Q: What does LDA give for MgZnSi₂O₆ [Pmc2₁, #26]?
A: The calculated smallest direct gap is 4.452 eV.

Q: What does HSE06@PBE give for a 2D form of BiSbSeTe₂ (remark: doubtful)?
A: The calculated smallest direct gap is 1.709 eV.

Q: What does PBEsol give for SiGe [Pmma, #51] (+1% biaxial strain in the (001) plane)?
A: The calculated smallest direct gap is 0.471 eV.

Task: estimate the HSE06 result for Al₄PAs₂Sb [Cm, #8] (on the lattice of Ga4PAs2Sb).
Answer: calculated smallest direct gap 1.638 eV

Q: What does GW (G0W0@PBE) give for dolomite CaMgC2O6 [R-3]?
A: The calculated smallest direct gap is 8.983 eV.

Task: estimate the HSE06@PBE result for Ge₂SnSiO₈ [P1, #1] (-1.5% biaxial strain in the (001) plane).
Answer: calculated smallest direct gap 5.214 eV

Task: estimate the PBE result for In₄GaP₄As [Cm, #8] (+2% biaxial strain in the (001) plane).
Answer: calculated smallest direct gap 0.381 eV

In the lab, unstrained SnS2 (CdI2 type (C6), P-3m1) shows a smallest direct gap of 2.88 eV (direct transition, optical absorption).
Q: What does PBEsol+D3(BJ) give for 2H-SnS₂ (+3% biaxial strain in the (0001) plane)?
A: The calculated smallest direct gap is 0.470 eV.

Task: estimate the HSE06@PBE result for InGaPAs [I2₁2₁2₁, #24] (-1.5% uniaxial strain along [010], other dimensions held).
Answer: calculated smallest direct gap 1.182 eV

Task: estimate the PBE0@PBE result for SnGeSi₂O₈ [P3m1, #156].
Answer: calculated smallest direct gap 5.266 eV

Task: estimate the PBEsol result for Ag₂CO₃ [P2₁/m, #11] (+3% biaxial strain in the (100) plane).
Answer: calculated smallest direct gap 1.084 eV

Q: What does PBEsol give for RbLiTa₂O₆ [R3m, #160]?
A: The calculated smallest direct gap is 2.539 eV.

Measurements on unstrained ZnSnP2 (I-42d) find a band gap of 1.62 eV.
Q: What does HSEsol give for ZnSnP₂ [I4̄2d, #122] (on the lattice of ZnSnAs2)?
A: The calculated smallest direct gap is 0.993 eV.

Task: estimate the revPBE result for SnSi₅Ge₆ [P4̄m2, #115].
Answer: calculated smallest direct gap 0.414 eV

Q: What does PBEsol give for HfZrO₄ [P2₁, #4] (+2.4% biaxial strain in the (001) plane, other dimensions held)?
A: The calculated smallest direct gap is 4.117 eV.

Task: estimate the PBEsol result for Pb₄Ge₂Se₄TeS [Amm2, #38] (on the lattice of Pb4Sn2Se4TeS).
Answer: calculated smallest direct gap 0.620 eV

Task: estimate the PBE0@PBE result for defect chalcopyrite CdGa2Te4 [I-4].
Answer: calculated smallest direct gap 2.621 eV

Q: What does PBEsol give for Y₂TaNbO₈ [C2, #5] (-2% biaxial strain in the (001) plane)?
A: The calculated smallest direct gap is 3.728 eV.

Task: estimate the HSE06@PBE result for a 2D form of PbO (-2% biaxial strain in its plane).
Answer: calculated smallest direct gap 3.702 eV

Task: estimate the r2SCAN+rVV10 result for a 2D form of MoSe₂ (+1% biaxial strain in its plane).
Answer: calculated smallest direct gap 1.580 eV

Task: estimate the AM05 result for Y3In2Al2GaN8 [Cm] (-2.4% uniaxial strain along [100]).
Answer: calculated smallest direct gap 1.516 eV

Task: estimate the LDA result for Cd₃In₂GeO₈ [Cm, #8] (-3% uniaxial strain along [100], other dimensions held).
Answer: calculated smallest direct gap 0.682 eV

In experiments on SnO (P4/nmm), the smallest direct gap is 2.27 eV.
Q: What does vdW-DF give for SnO [Cmce, #64] (started as Cmc21)?
A: The calculated smallest direct gap is 1.944 eV.

In experiments on SnS (orthorhombic, Pnma), the smallest direct gap is 1.3 eV (approximate).
Q: What does rev-vdW-DF2 give for zincblende SnS (remark: doubtful: the gap is so narrow that the bands may be crossed or inverted)?
A: The calculated smallest direct gap is 0.636 eV.